Relaxed structures from a DFT study of these cases:
- a Ga vacancy with added H near the interface of Al2O3 on GaN(0001)
- a Ga vacancy near the interface of Al2O3 on GaN(0001)

They can include metastable forms and reference structures, such as a clean host or a free molecule. Learned potentials proposed many of the starting structures, and made any amorphous part.

A periodic cell (Al52Ga74H5N75O79), relaxed in r2SCAN:
285
Lattice="11.4785 0 0 -0.4415 11.47 0 -0.3313 -0.3754 23.6772" pbc="T T T"
N 7.871 5.505 0.039
N 0.798 10.1 0.034
N 8.749 2.462 0.119
N 2.532 4.01 0.079
N 10.961 4.79 0.13
N 6.544 0.183 0.231
N 0.339 1.695 0.194
N 4.753 6.273 0.166
N 1.687 7.074 0.25
N 6.969 8.563 0.153
N 3.91 9.375 0.19
N 10.053 7.843 0.293
N 9.161 10.898 0.283
Ga 5.162 1.492 0.676
Ga 2.158 2.2 0.711
Ga 7.361 3.747 0.68
Ga 10.481 3.014 0.785
Ga 4.316 4.479 0.755
Ga 1.232 5.254 0.802
Ga 9.582 6.014 0.806
Ga 6.56 6.759 0.776
Ga 3.485 7.583 0.819
Ga 0.348 8.373 0.841
Ga 5.673 9.839 0.83
Ga 2.547 10.637 0.75
Ga 10.97 11.347 0.807
Ga 8.304 0.736 0.861
Ga 8.689 9.096 0.893
N 5.175 1.458 2.657
N 2.097 2.216 2.678
N 10.496 2.985 2.733
N 7.384 3.746 2.672
N 4.299 4.506 2.712
N 1.221 5.282 2.739
N 6.522 6.803 2.732
N 2.527 10.636 2.708
N 10.944 11.39 2.745
N 8.279 0.701 2.786
N 9.602 6.031 2.751
N 3.43 7.578 2.751
N 0.348 8.352 2.774
N 8.714 9.112 2.815
N 5.637 9.87 2.759
Ga 3.421 0.948 3.347
Ga 5.627 3.228 3.336
Ga 6.49 0.198 3.371
Ga 0.342 1.702 3.387
Ga 8.711 2.501 3.367
Ga 2.538 3.993 3.36
Ga 10.935 4.769 3.384
Ga 7.83 5.515 3.363
Ga 4.752 6.291 3.362
Ga 1.667 7.062 3.393
Ga 10.05 7.82 3.387
Ga 6.941 8.588 3.408
Ga 3.856 9.374 3.38
Ga 0.785 10.138 3.427
Ga 9.179 10.903 3.428
N 6.478 0.197 5.315
N 3.398 0.953 5.289
N 0.32 1.697 5.349
N 8.706 2.494 5.316
N 5.616 3.241 5.294
N 2.519 4.011 5.315
N 10.924 4.779 5.332
N 7.826 5.537 5.314
N 4.736 6.311 5.314
N 1.646 7.062 5.339
N 10.043 7.826 5.333
N 6.935 8.608 5.347
N 3.842 9.37 5.318
N 0.757 10.13 5.365
N 9.171 10.906 5.379
Ga 8.244 0.706 5.947
Ga 4.294 4.521 5.926
Ga 5.145 1.463 5.96
Ga 2.093 2.22 5.956
Ga 10.474 2.992 5.952
Ga 7.374 3.758 5.952
Ga 1.204 5.285 5.986
Ga 9.588 6.048 5.962
Ga 6.505 6.817 5.951
Ga 3.41 7.595 5.961
Ga 0.328 8.347 5.961
Ga 8.716 9.104 5.958
Ga 5.594 9.888 5.979
Ga 2.521 10.646 6.037
Ga 11.387 -0.088 6.12
N 8.176 0.724 7.892
N 5.112 1.496 7.905
N 2.079 2.248 7.909
N 10.446 3.045 7.901
N 7.369 3.774 7.903
N 4.288 4.547 7.871
N 9.575 6.074 7.916
N 6.509 6.834 7.898
N 3.399 7.602 7.916
N 0.307 8.294 7.924
N 8.714 9.098 7.903
N 5.6 9.894 7.934
N 2.542 10.655 7.914
N 1.188 5.305 7.965
N 11.276 -0.009 8.08
H 0.565 9.257 8.18
Ga 0.305 1.775 8.492
Ga 8.691 2.481 8.515
Ga 5.59 3.254 8.505
Ga 2.548 4.013 8.522
Ga 7.813 5.553 8.545
Ga 4.736 6.333 8.487
Ga 6.937 8.635 8.513
Ga 3.777 9.422 8.548
Ga 9.059 10.913 8.475
Ga 6.418 0.236 8.557
Ga 3.341 0.895 8.564
Ga 10.87 4.804 8.566
Ga 1.667 7.092 8.591
Ga 10.019 7.837 8.585
N 5.585 3.263 10.445
N 4.747 6.351 10.415
N 9.101 10.888 10.438
Ga -0.111 -0.114 10.522
N 6.409 0.279 10.531
N 0.319 1.742 10.491
N 8.701 2.466 10.461
N 2.577 4.012 10.487
N 7.786 5.539 10.515
N 10.043 7.773 10.544
N 6.961 8.679 10.454
N 3.77 9.404 10.526
N 3.327 0.921 10.556
N 10.849 4.773 10.55
N 1.654 7.079 10.593
Ga 7.353 3.726 11.038
Ga 1.196 5.233 11.004
Ga 5.594 9.931 11.045
Ga 2.075 2.243 11.14
Ga 10.432 2.953 11.109
Ga 4.348 4.586 11.066
Ga 6.487 6.879 11.055
Ga 3.463 7.607 11.123
Ga 8.751 9.134 11.102
Ga 8.224 0.693 11.158
Ga 5.058 1.553 11.197
Ga 9.502 6.02 11.265
Ga 2.531 10.651 11.332
Ga 0.264 8.166 11.381
N 0.589 10.12 11.535
H 8.299 0.599 12.688
O 1.118 4.977 12.837
O 6.625 7.342 12.828
O 7.298 3.349 12.867
O 4.798 4.809 12.898
O 3.902 7.498 12.92
O 9.147 8.935 12.921
O 5.434 9.93 12.884
O 0.092 10.485 12.913
O 4.64 2.055 12.999
O 1.829 2.405 12.977
O 10.39 2.986 13.049
O 9.064 6.112 13.146
O 2.714 10.848 13.194
O 0.23 7.749 13.252
Al 8.179 7.649 13.645
Al 5.615 3.364 13.757
Al 0.536 3.502 13.758
Al 5.362 8.312 13.811
Al 8.731 2.892 13.861
Al 4.048 6.043 13.943
Al 0.867 6.279 13.984
Al 4.315 10.788 13.965
Al 10.63 9.065 14.136
Al 2.983 2.378 14.365
Al 1.28 11.128 14.351
O 8.652 1.316 14.72
O 2.458 6.162 14.785
O 7.028 8.578 14.842
O -0.276 5.178 14.852
Al 9.367 5.706 14.93
O 5.534 0.491 14.985
O 0.408 0.737 14.974
O 4.142 3.662 14.998
O 4.365 9.366 15.012
O 5.134 6.819 15.068
O 9.701 7.609 15.124
O 6.652 2.974 15.231
O 8.978 3.99 15.172
O 9.497 10.229 15.155
Al 10.161 0.494 15.299
O 3.022 0.795 15.282
O 1.426 3.096 15.29
O 0.751 9.623 15.251
Al 7.035 1.17 15.577
O 7.568 5.923 15.673
Al 8.02 9.616 15.915
Al 6.545 7.3 16.141
Al 7.483 4.199 16.299
Al 4.495 0.85 16.507
Al 0.713 1.94 16.542
Al 2.445 6.487 16.525
O 7.283 11.066 16.511
Al -0.127 5.053 16.648
O 10.405 1.439 16.749
Al 4.361 3.973 16.732
Al 4.116 9.139 16.697
O 2.623 8.21 16.842
O 0.761 6.51 16.886
Al 1.005 9.077 16.909
O 9.755 5.801 16.962
Al 9.651 7.587 17.055
O 8.008 8.268 17.08
O 6.176 1.408 17.193
O 3.866 2.383 17.316
O 5.948 4.521 17.381
O 3.245 5.215 17.436
O 5.367 8.027 17.367
O 10.787 8.9 17.439
O 0.047 3.528 17.484
O 3.998 10.749 17.455
O 8.547 3.785 17.767
Al 7.193 0.335 18.047
O 1.523 1.312 18.017
Al 9.643 2.435 17.966
O 1.58 9.835 18.481
O 8.561 1.158 18.683
Al 9.089 5.324 18.695
Al 3.4 2.336 19.017
O 9.72 7.206 18.995
Al 5.096 7.667 19.084
Al 10.29 9.303 19.125
Al 1.553 -0.024 19.175
Al 5.926 4.64 19.209
O 5.935 10.791 19.237
O 2.172 3.648 19.349
O -0.609 11.011 19.315
Al 0.346 3.458 19.371
O 10.75 4.951 19.42
Al 2.947 5.313 19.382
O 4.67 6.002 19.434
O 3.769 8.81 19.416
O 8.698 10.112 19.352
Al 4.115 10.655 19.361
O 10.609 2.18 19.472
O 1.694 6.636 19.459
O 3.416 0.607 19.588
Al 9.888 0.5 19.674
O 4.865 3.269 19.696
O 7.569 5.198 19.705
Al 1.963 8.44 19.663
Al -0.177 6.657 19.819
O 6.523 8.089 19.947
Al 7.132 9.683 19.871
O 0.129 8.49 20.083
O 1.6 -0.278 21.126
O 0.552 3.624 21.304
O 3.062 5.128 21.301
O 3.994 10.625 21.319
O 9.336 0.635 21.401
O 6.752 2.08 21.354
O 3.422 2.286 21.538
O 5.829 4.782 21.537
O 2.055 8.654 21.474
Al 5.269 2.945 21.584
O 8.983 3.854 21.581
O 10.787 6.307 21.552
O 7.253 9.765 21.639
Al 3.175 0.459 21.681
Al 7.625 5.136 21.662
O 8.037 6.925 21.729
O 4.84 7.648 21.739
O 10.037 9.267 21.734
Al 0.489 9.602 21.767
Al 8.365 2.134 21.911
Al 2.248 3.639 21.872
Al 10.626 4.511 21.93
Al 6.646 8.074 21.898
Al 4.492 5.899 21.984
Al 3.679 9.011 22.019
Al 9.644 7.529 22.146
Al 8.776 10.485 22.144
H -0.016 1.3 22.85
H 6.253 -0.219 22.887
H 1.351 6.729 22.907
N 3.095 0.52 23.65
N 5.266 2.876 23.647

A periodic cell (Al52Ga74H5N75O79, charge +2), relaxed in r2SCAN:
285
Lattice="11.4785 0 0 -0.4415 11.47 0 -0.3313 -0.3754 23.6772" pbc="T T T"
N 7.871 5.506 0.043
N 0.799 10.098 0.034
N 8.748 2.466 0.113
N 2.535 4.014 0.071
N 10.962 4.794 0.126
N 6.967 8.56 0.15
N 6.543 0.181 0.223
N 0.34 1.698 0.185
N 4.753 6.274 0.166
N 1.688 7.072 0.247
N 3.91 9.374 0.188
N 10.053 7.841 0.292
N 9.159 10.896 0.283
Ga 5.166 1.493 0.66
Ga 2.162 2.206 0.684
Ga 7.363 3.748 0.67
Ga 4.316 4.48 0.745
Ga 2.549 10.639 0.73
Ga 8.301 0.741 0.84
Ga 10.48 3.019 0.764
Ga 1.232 5.253 0.791
Ga 9.583 6.013 0.799
Ga 6.56 6.757 0.767
Ga 3.486 7.581 0.807
Ga 0.348 8.368 0.825
Ga 5.676 9.838 0.815
Ga 10.969 11.348 0.785
Ga 8.687 9.09 0.875
N 5.185 1.46 2.654
N 2.11 2.223 2.659
N 10.498 2.992 2.718
N 7.392 3.745 2.673
N 4.305 4.506 2.711
N 1.226 5.281 2.737
N 6.526 6.801 2.732
N 3.434 7.575 2.749
N 2.539 10.639 2.704
N 10.949 11.393 2.736
N 8.28 0.708 2.772
N 9.609 6.031 2.752
N 0.352 8.346 2.768
N 8.717 9.102 2.803
N 5.647 9.87 2.756
Ga 3.43 0.961 3.311
Ga 0.352 1.722 3.331
Ga 5.636 3.232 3.32
Ga 2.546 3.996 3.345
Ga 4.759 6.289 3.349
Ga 3.87 9.368 3.346
Ga 6.499 0.2 3.353
Ga 8.72 2.501 3.353
Ga 10.94 4.769 3.372
Ga 7.836 5.515 3.35
Ga 1.673 7.059 3.379
Ga 10.053 7.817 3.372
Ga 6.949 8.582 3.394
Ga 0.792 10.13 3.373
Ga 9.167 10.898 3.37
N 6.496 0.196 5.314
N 3.413 0.966 5.277
N 0.34 1.726 5.298
N 8.725 2.487 5.317
N 5.63 3.242 5.29
N 2.529 4.011 5.314
N 10.933 4.776 5.335
N 7.837 5.535 5.311
N 4.745 6.312 5.312
N 1.653 7.065 5.339
N 10.052 7.826 5.332
N 6.95 8.605 5.347
N 3.857 9.367 5.307
N 0.771 10.127 5.347
N 9.161 10.895 5.328
Ga 11.371 -0.055 5.915
Ga 8.266 0.701 5.932
Ga 5.17 1.469 5.932
Ga 2.099 2.229 5.944
Ga 10.491 2.991 5.944
Ga 7.392 3.756 5.935
Ga 4.305 4.521 5.912
Ga 6.517 6.811 5.94
Ga 3.419 7.586 5.944
Ga 0.331 8.337 5.946
Ga 8.73 9.103 5.948
Ga 5.617 9.884 5.949
Ga 2.54 10.654 5.899
Ga 1.213 5.284 5.975
Ga 9.596 6.044 5.951
N 2.724 10.722 7.828
N 11.216 0.099 7.852
N 8.248 0.692 7.899
N 5.148 1.475 7.892
N 2.092 2.242 7.921
N 10.485 2.999 7.915
N 7.393 3.757 7.892
N 4.299 4.538 7.863
N 9.589 6.052 7.912
N 6.522 6.828 7.894
N 3.401 7.594 7.912
N 0.314 8.293 7.924
N 8.742 9.095 7.913
N 5.606 9.894 7.917
N 1.198 5.3 7.963
H 0.532 9.244 8.226
Ga 8.71 2.474 8.52
Ga 5.615 3.262 8.495
Ga 2.561 4.025 8.531
Ga 7.825 5.541 8.545
Ga 4.753 6.317 8.486
Ga 6.957 8.62 8.511
Ga 9.11 10.874 8.541
Ga 6.468 0.222 8.551
Ga 3.396 0.993 8.608
Ga 0.35 1.772 8.581
Ga 10.886 4.789 8.57
Ga 1.672 7.075 8.603
Ga 10.025 7.803 8.602
Ga 3.848 9.351 8.572
N 5.601 3.264 10.422
N 4.755 6.347 10.412
N 6.979 8.681 10.447
N 6.437 0.264 10.507
N 8.712 2.461 10.461
N 2.585 4.008 10.495
N 10.857 4.774 10.547
N 7.796 5.538 10.512
N 3.788 9.4 10.516
N 9.158 10.887 10.49
N 3.347 0.924 10.561
N 0.332 1.72 10.565
N 1.661 7.074 10.596
N 10.055 7.764 10.557
Ga 7.361 3.729 11.043
Ga 1.204 5.23 11.019
Ga 11.295 -0.03 11.074
Ga 10.426 2.981 11.132
Ga 4.365 4.578 11.072
Ga 6.496 6.873 11.057
Ga 3.47 7.596 11.129
Ga 8.761 9.11 11.127
Ga 5.62 9.927 11.056
Ga 8.22 0.7 11.167
Ga 5.109 1.549 11.187
Ga 2.115 2.257 11.204
Ga 9.505 6.014 11.285
Ga 0.272 8.148 11.412
Ga 2.575 10.653 11.357
N 0.681 10.072 11.469
H 8.324 0.574 12.691
O 1.087 4.998 12.842
O 6.62 7.359 12.82
O 0.074 10.624 12.802
O 4.734 1.989 12.949
O 7.299 3.353 12.86
O 4.781 4.784 12.905
O 3.902 7.503 12.915
O 9.152 8.932 12.945
O 5.421 9.947 12.881
O 1.831 2.44 13.024
O 10.368 2.984 13.054
O 9.059 6.112 13.153
O 2.696 10.855 13.214
O 0.22 7.771 13.283
Al 8.162 7.642 13.664
Al 5.601 3.325 13.756
Al 0.486 3.544 13.789
Al 5.355 8.323 13.824
Al 8.701 2.887 13.883
Al 4.049 6.045 13.935
Al 0.858 6.291 14.014
Al 4.31 10.812 13.973
Al 10.578 9.01 14.237
Al 1.268 11.157 14.387
Al 2.872 2.409 14.495
O 8.622 1.298 14.713
O -0.288 5.157 14.848
O 2.463 6.147 14.775
O 7.016 8.578 14.848
O 0.357 0.741 14.948
Al 9.351 5.694 14.949
O 5.497 0.506 15.018
O 4.126 3.614 15.007
O 4.362 9.379 15.009
O 5.13 6.82 15.058
O 9.687 7.594 15.142
O 6.654 2.971 15.222
O 8.975 3.978 15.188
O 0.703 9.628 15.226
O 9.464 10.217 15.186
Al 10.121 0.487 15.319
O 2.971 0.797 15.316
O 1.363 3.108 15.329
Al 7.011 1.17 15.596
O 7.56 5.921 15.66
Al 7.98 9.617 15.949
Al 6.529 7.289 16.15
Al 7.469 4.198 16.306
Al 4.477 0.857 16.541
Al 2.447 6.495 16.515
O 7.255 11.075 16.529
Al 0.656 1.949 16.586
Al 4.349 3.969 16.744
Al -0.134 5.053 16.657
Al 4.106 9.148 16.698
O 10.365 1.444 16.758
O 0.749 6.527 16.824
O 2.608 8.223 16.809
Al 0.986 9.072 16.901
O 9.747 5.795 16.965
Al 9.628 7.577 17.089
O 7.983 8.253 17.089
O 6.159 1.428 17.212
O 3.837 2.387 17.336
O 5.936 4.528 17.374
O 3.229 5.216 17.428
O 5.347 8.022 17.362
O 10.769 8.898 17.433
O 0.028 3.533 17.502
O 3.986 10.751 17.463
O 8.525 3.789 17.776
O 1.486 1.296 18.012
Al 9.611 2.437 17.99
Al 7.168 0.351 18.07
O 1.562 9.83 18.47
O 8.541 1.161 18.706
Al 9.079 5.319 18.708
O 9.708 7.199 18.996
Al 3.415 2.347 19.056
Al 5.084 7.667 19.084
Al 10.285 9.312 19.126
Al 1.542 -0.028 19.173
Al 5.922 4.648 19.208
O 5.92 10.79 19.246
O 8.688 10.111 19.348
O -0.618 11.011 19.322
Al 0.336 3.454 19.386
O 2.167 3.647 19.358
O 10.74 4.951 19.432
Al 2.933 5.319 19.38
O 4.659 6 19.429
O 1.676 6.637 19.434
O 3.755 8.807 19.41
Al 4.105 10.651 19.368
O 10.593 2.18 19.48
O 3.403 0.606 19.586
Al 9.879 0.498 19.681
O 4.877 3.272 19.699
O 7.559 5.204 19.71
Al 1.95 8.44 19.658
Al -0.188 6.658 19.825
O 6.515 8.089 19.943
Al 7.123 9.683 19.871
O 0.118 8.491 20.081
O 1.595 -0.283 21.125
O 0.545 3.619 21.308
O 3.051 5.141 21.297
O 3.985 10.622 21.317
O 9.333 0.633 21.408
O 6.748 2.073 21.357
O 3.421 2.29 21.523
O 5.824 4.783 21.544
O 2.046 8.646 21.472
Al 5.273 2.948 21.583
O 8.976 3.857 21.58
O 10.786 6.311 21.556
O 7.247 9.762 21.639
Al 3.17 0.458 21.668
Al 7.619 5.138 21.66
O 8.032 6.925 21.73
O 4.835 7.648 21.738
O 10.034 9.267 21.738
Al 0.482 9.599 21.76
Al 8.363 2.134 21.902
Al 2.245 3.644 21.859
Al 10.62 4.514 21.923
Al 6.64 8.071 21.89
Al 4.486 5.901 21.979
Al 3.67 9.006 22.012
Al 9.639 7.53 22.142
Al 8.77 10.482 22.14
H -0.018 1.302 22.841
H 6.25 -0.222 22.879
H 1.353 6.726 22.904
N 3.098 0.523 23.642
N 5.267 2.876 23.649

A periodic cell (Al52Ga74H5N75O79, charge -2), relaxed in r2SCAN:
285
Lattice="11.4785 0 0 -0.4415 11.47 0 -0.3313 -0.3754 23.6772" pbc="T T T"
N 7.866 5.499 0.03
N 0.795 10.091 0.021
N 8.745 2.458 0.103
N 2.53 4.009 0.076
N 10.958 4.788 0.111
N 6.966 8.555 0.139
N 6.544 0.176 0.218
N 0.339 1.691 0.179
N 4.754 6.266 0.158
N 1.689 7.063 0.235
N 3.911 9.368 0.178
N 10.048 7.834 0.279
N 9.156 10.89 0.274
Ga 5.164 1.486 0.674
Ga 2.16 2.197 0.702
Ga 7.36 3.741 0.678
Ga 2.548 10.629 0.74
Ga 10.479 3.013 0.77
Ga 4.315 4.473 0.755
Ga 1.226 5.246 0.802
Ga 9.582 6.005 0.803
Ga 6.559 6.753 0.774
Ga 3.485 7.575 0.813
Ga 0.347 8.358 0.827
Ga 5.674 9.832 0.825
Ga 10.969 11.34 0.795
Ga 8.303 0.734 0.852
Ga 8.687 9.084 0.883
N 5.192 1.448 2.65
N 2.115 2.209 2.658
N 10.506 2.979 2.714
N 7.4 3.733 2.667
N 4.312 4.494 2.707
N 1.231 5.266 2.732
N 9.617 6.017 2.742
N 6.535 6.791 2.724
N 3.443 7.564 2.736
N 0.359 8.333 2.748
N 5.656 9.86 2.75
N 2.546 10.627 2.689
N 10.958 11.379 2.727
N 8.291 0.697 2.771
N 8.725 9.095 2.794
Ga 3.436 0.942 3.343
Ga 5.643 3.218 3.341
Ga 6.509 0.188 3.377
Ga 0.36 1.702 3.36
Ga 8.732 2.489 3.377
Ga 2.551 3.982 3.369
Ga 10.948 4.756 3.398
Ga 7.846 5.505 3.369
Ga 4.765 6.279 3.366
Ga 1.679 7.05 3.397
Ga 10.065 7.808 3.394
Ga 6.96 8.574 3.414
Ga 3.873 9.36 3.372
Ga 0.805 10.112 3.406
Ga 9.183 10.886 3.4
N 6.519 0.183 5.316
N 3.429 0.953 5.274
N 0.353 1.698 5.306
N 8.746 2.472 5.325
N 5.649 3.227 5.29
N 2.543 3.99 5.316
N 10.949 4.754 5.341
N 7.854 5.518 5.309
N 4.764 6.291 5.308
N 1.676 7.043 5.319
N 10.058 7.811 5.317
N 6.968 8.591 5.345
N 3.875 9.351 5.296
N 0.794 10.105 5.323
N 9.188 10.883 5.335
Ga 4.318 4.503 5.935
Ga -0.067 -0.095 5.967
Ga 8.292 0.678 5.971
Ga 5.179 1.446 5.965
Ga 2.115 2.2 5.98
Ga 10.519 2.966 5.988
Ga 7.411 3.74 5.96
Ga 1.234 5.279 6.01
Ga 9.62 6.039 5.983
Ga 6.534 6.798 5.958
Ga 3.429 7.578 5.96
Ga 0.351 8.326 6.038
Ga 8.754 9.089 5.982
Ga 5.623 9.867 5.98
Ga 2.553 10.634 6.014
N -0.111 -0.049 7.909
N 8.304 0.665 7.917
N 5.2 1.48 7.899
N 2.112 2.205 7.933
N 10.529 2.946 7.943
N 7.423 3.738 7.903
N 4.323 4.517 7.874
N 9.588 6.004 7.921
N 6.541 6.809 7.897
N 3.429 7.578 7.898
N 0.306 8.209 7.889
N 8.766 9.084 7.923
N 5.649 9.869 7.915
N 2.643 10.687 7.861
N 1.237 5.246 7.969
H 0.146 10.732 8.231
Ga 6.505 0.197 8.545
Ga 8.745 2.449 8.54
Ga 5.644 3.24 8.509
Ga 2.578 3.977 8.546
Ga 4.757 6.317 8.489
Ga 6.984 8.615 8.516
Ga 3.799 9.402 8.531
Ga 3.42 0.892 8.576
Ga 0.38 1.675 8.639
Ga 10.916 4.76 8.567
Ga 7.844 5.526 8.559
Ga 1.644 7.122 8.565
Ga 10.114 7.799 8.577
Ga 9.198 10.859 8.586
N 5.637 3.261 10.439
N 4.781 6.326 10.416
N 6.491 0.251 10.5
N 3.406 0.932 10.548
N 8.741 2.457 10.48
N 2.604 3.974 10.515
N 7.813 5.532 10.524
N 10.067 7.747 10.545
N 6.997 8.664 10.452
N 3.857 9.381 10.485
N 9.216 10.893 10.528
N 0.351 1.644 10.63
N 10.878 4.744 10.551
N 1.699 7.028 10.565
N 0.795 10.017 10.727
Ga 1.227 5.228 10.988
Ga 5.626 9.92 11.037
Ga 10.482 2.929 11.126
Ga 7.396 3.722 11.051
Ga 4.376 4.564 11.062
Ga 6.512 6.873 11.062
Ga 3.477 7.601 11.075
Ga 8.79 9.108 11.08
Ga 8.283 0.666 11.167
Ga 5.143 1.519 11.16
Ga 2.13 2.207 11.207
Ga 0.355 8.285 11.213
Ga 2.491 10.603 11.178
Ga 9.541 6.027 11.255
Ga -0.482 11.246 11.292
H 8.306 0.65 12.704
O 1.091 5.043 12.833
O 6.588 7.372 12.84
O 4.825 1.94 12.947
O 7.326 3.39 12.887
O 4.763 4.779 12.919
O 3.883 7.502 12.889
O 9.066 8.984 12.929
O 5.366 9.98 12.873
O 1.835 2.474 13.066
O 10.394 3.008 13.083
O 9.025 6.131 13.133
O 2.575 10.891 13.134
O 0.197 7.875 13.206
O -0.322 10.798 13.181
Al 5.607 3.32 13.733
Al 8.15 7.679 13.651
Al 0.502 3.606 13.778
Al 5.3 8.365 13.789
Al 8.736 2.896 13.877
Al 4.01 6.063 13.916
Al 0.819 6.398 13.923
Al 4.193 10.869 13.908
Al 10.576 9.238 14.04
Al 1.134 11.178 14.302
Al 2.817 2.442 14.559
O 8.646 1.329 14.761
O -0.311 5.255 14.822
O 2.407 6.209 14.766
Al 9.323 5.732 14.898
O 6.963 8.606 14.862
O 5.508 0.458 15.014
O 4.105 3.627 15.009
O 4.258 9.403 14.965
O 5.073 6.838 15.068
O 9.612 7.607 15.117
O 0.423 0.824 15.196
O 6.63 2.976 15.237
O 8.975 4.007 15.192
Al 10.155 0.493 15.347
O 3.004 0.821 15.295
O 0.737 9.679 15.257
O 9.444 10.232 15.253
O 1.324 3.2 15.384
Al 7.003 1.167 15.58
O 7.519 5.923 15.675
Al 7.953 9.628 15.949
Al 6.492 7.305 16.12
Al 7.459 4.208 16.297
Al 4.47 0.851 16.494
Al 2.404 6.483 16.513
Al 0.612 1.97 16.64
Al -0.172 5.029 16.611
Al 4.059 9.152 16.649
O 7.225 11.078 16.553
Al 4.351 3.975 16.733
O 10.312 1.4 16.855
O 2.566 8.214 16.859
Al 0.985 9.151 16.897
O 9.729 5.816 16.984
O 0.753 6.42 16.963
Al 9.616 7.602 17.006
O 7.965 8.268 17.102
O 6.131 1.437 17.204
O 3.817 2.39 17.308
O 5.318 8.051 17.346
O 5.926 4.522 17.389
O 3.247 5.231 17.427
O 10.786 8.876 17.442
O -0.07 3.527 17.521
O 3.962 10.749 17.452
O 8.496 3.807 17.785
Al 9.567 2.452 18.022
Al 7.135 0.366 18.068
O 1.486 1.409 18.142
O 1.563 9.877 18.489
Al 9.063 5.353 18.698
O 8.48 1.184 18.758
Al 3.308 2.336 18.991
O 9.7 7.229 19.023
Al 5.068 7.678 19.059
Al 10.259 9.281 19.119
Al 1.518 -0.009 19.22
Al 5.896 4.642 19.212
O 5.896 10.794 19.245
O 2.126 3.689 19.341
O 8.672 10.116 19.341
Al 4.079 10.655 19.345
O -0.639 11.006 19.314
Al 0.303 3.454 19.389
Al 2.927 5.327 19.37
O 4.65 6.015 19.435
O 3.745 8.813 19.423
O 10.55 2.185 19.518
O 10.703 4.95 19.473
O 1.682 6.648 19.48
O 3.394 0.612 19.599
Al 9.848 0.489 19.669
O 4.811 3.278 19.688
O 7.54 5.21 19.711
Al 1.943 8.452 19.651
Al -0.188 6.663 19.811
O 6.496 8.092 19.931
Al 7.104 9.686 19.855
O 0.12 8.505 20.08
O 1.575 -0.269 21.138
O 6.733 2.088 21.34
O 0.539 3.612 21.312
O 3.046 5.133 21.301
O 3.976 10.627 21.316
O 9.312 0.622 21.405
O 3.397 2.289 21.541
O 5.81 4.777 21.528
O 2.042 8.664 21.468
Al 5.243 2.944 21.567
O 8.963 3.856 21.577
O 10.794 6.322 21.558
O 7.235 9.76 21.625
Al 3.165 0.461 21.678
Al 7.607 5.133 21.657
O 8.024 6.923 21.718
O 4.829 7.646 21.736
O 10.018 9.263 21.724
Al 0.473 9.596 21.761
Al 8.349 2.132 21.896
Al 2.234 3.645 21.874
Al 10.611 4.52 21.907
Al 6.631 8.069 21.886
Al 4.479 5.899 21.978
Al 3.668 9.01 22.008
Al 9.632 7.526 22.135
Al 8.758 10.476 22.139
H -0.014 1.297 22.835
H 6.249 -0.227 22.875
H 1.353 6.71 22.892
N 3.096 0.515 23.641
N 5.262 2.869 23.639
